gaseous TaCl4(OiPr), name: tetrachloro(isopropoxo)tantalum by ωB97X-D3(BJ) → zero-point energy 2.838 eV
[Fe(C₃H₂O₄)(H₂O)₄] dissolved in water, octahedral, quintet, ligand bound by 2 carboxyl O; ligand, in any protonation state: malonate by ωB97M-V/SMD//B3LYP-D4 with no outer waters → lowest Wiberg bond order from Fe to the ligand's carboxyl O 0.18, highest Wiberg bond order from Fe to the ligand's carboxyl O 0.24, lowest Wiberg bond order from Fe to water 0.14, highest Wiberg bond order from Fe to water 0.15
B-doped wurtzite GaN with B on 8.33% of cation sites, (0001) film, +1% biaxial strain, one Ga₄₄B₄N₄₈ SQS, single-domain by r2SCAN+rVV10 (remark: this method missed its lab check) → piezoelectric constant d33,f of a clamped film (along its normal) 1.91 pm/V
adsorbed C₂H₂ on Al-terminated Al₃Ti(110) by r2SCAN+rVV10//rev-vdW-DF2 (remark: the same calculation in rev-vdW-DF2 missed its lab check on binding energies) → harmonic free energy of adsorption at 10 Pa (200 °C) -1.16 eV, harmonic free energy of adsorption at 10 Pa (300 °C) -0.90 eV, harmonic free energy of adsorption at 10 Pa (400 °C) -0.65 eV
2-atom titanium cluster supported on hydroxylated α-Al₂O₃(0001) bearing 15.3 bridging OH per square nanometre, lowest energy found, reactions with the surface allowed by r2SCAN+rVV10 (remark: this method missed its lab check; it reacts with the surface, and a lower structure may well be missing) → binding energy per atom against isolated adatoms (positive if bound) 2.07 eV, energy per atom relative to the bulk metal 1.46 eV, binding energy per atom against free atoms (positive if bound) 3.41 eV
amorphous In-Ga-Zn oxide (In:Ga:Zn = 3:1:2), O atom (bonded to 1 In, 1 Ga and 2 Zn; to 1 In, 1 Ga and 1 Zn without the defect; 3.52 Å from the defect) at interstitial H (charge +1; as a hydroxyl; nearest metals Zn at 2.4 Å, In at 2.7 Å, In at 2.7 Å, In at 2.7 Å and Ga at 3.4 Å) by LAK on r2SCAN geometries (remark: such values missed their lab check; a learned potential made the glass) → quadrupole coupling C_Q of ¹⁷O 2.86 MHz
gaseous SiH3Cl, name: chlorosilane by ωB97M-V//ωB97X-D3(BJ) → change in the cation's energy on relaxing from the neutral's geometry -0.36 eV
the gas-phase dissociation MgBr(OH) → Mg(OH) + Br by r2SCAN-D4//ωB97X-D3(BJ) (remark: not checked against measurements) → bond dissociation energy at 0 K 4.15 eV
decomposition of adsorbed CHNH to adsorbed CH and adsorbed NH on the Mo(110) surface by harmonic transition-state theory on r2SCAN+rVV10//rev-vdW-DF2 (remark: the same calculation in rev-vdW-DF2 missed its lab check on barriers) → log10 of the forward rate constant in s⁻¹ (200 °C) 5.8, log10 of the forward rate constant in s⁻¹ (300 °C) 7.1, log10 of the forward rate constant in s⁻¹ (400 °C) 8.0, log10 of the backward rate constant in s⁻¹ (300 °C, per site at unit coverages) -4.4
amorphous TiO2 with 4.1 OH per nm², reaction Ru(tmm)(CO)3 → Ru(tmm)(CO)2* + CO (Ru(tmm)(CO)3 = tricarbonyl(trimethylenemethane)ruthenium) at a full inhibitor layer of acetic acid (bound by AcOH + OH* → C2H3O2* + H2O; 4.1 per nm²), 1.46 nm² cell, gas at 10 Pa by transition-state theory on optB88-vdW//r2SCAN+rVV10 (remark: not checked against measurements; an unconfirmed saddle; one patch of a glass that a learned potential made; with estimated vibrations) → Arrhenius activation energy of the reaction from the adsorbed state (250 °C) 1.84 eV, log10 of the rate constant of the reaction from the adsorbed state in s⁻¹ (250 °C) -5.0, log10 of the reverse rate constant in s⁻¹ (250 °C) 8.7, log10 of the reaction probability per collision (250 °C) -14.2
the gas-phase dissociative electron attachment e⁻ + GeH3(SMe) → GeH3⁻ + SMe by CCSD(T)//ωB97X-D3(BJ) (remark: not checked against measurements) → thermochemical threshold energy at 0 K 1.54 eV
face-centered cubic metallic rhodium, substitutional vanadium impurity next to a lattice vacancy, most stable configuration on the diffusion path by GGA-PBEsol (remark: a rival form or path lies close; this method missed its lab check) → relaxation volume -5.6 Å³
tetragonal palladium monoxide (P4₂/mmc, no. 131) by r2SCAN+rVV10//rev-vdW-DF2 (remark: not checked against measurements; counts from a falsely ferromagnetic state of an element) → energy of formation -0.62 eV/atom; vs observed: formation enthalpy -0.5985 eV/atom (298.15 K)
alpha-quartz SiO2 (P3221), Se on O's site, with the pure elements as reservoirs by rev-vdW-DF2 with HSE06 band edges (remark: not converged with the cell's size; not checked against measurements) → formation energy with Fermi level in mid gap 4.93 eV, most stable charge with Fermi level in mid gap 0.00 e
amorphous Si3N4 with 4.3 F and 4.3 NH per nm², etch step (*N)3SiF + HF(g) + H2O(g) → (*N)2SiF2 + *NH + H2O(g) (HF breaking the Si-N back bond, with H2O as the proton's relay), at the Si that starts bonded to F at 1.58, N at 1.73, N at 1.77 and N at 1.80 Å, whose 1.77 Å bond breaks, 1.16 nm² cell by r2SCAN+rVV10 (remark: its edge-sharing tetrahedra may be unusually reactive; one patch of a glass that a learned potential made; one site of one small amorphous model; the surface is metastable, as it has a lower form) → length of the new Si-F bond in the product 1.59 Å, length of the new N-H bond in the product 1.01 Å
Si in place of one Ti atom in the top plane of the Si/Ti-terminated C54-TiSi2(131) surface, a < b < c setting by rev-vdW-DF2 → height of Si above the clean surface's top atoms -0.38 Å, displacement of Si from the lattice site 0.33 Å, distance from Si to the nearest Si 2.54 Å, distance from Si to the nearest Ti 2.82 Å, Bader charge of Si -0.18 e, largest displacement of a host atom 0.29 Å